tetragonal CsTcO4, (001) face, 7.0 Å thick
functional: HLE16
E_vac − E_VBM: 8.93 eV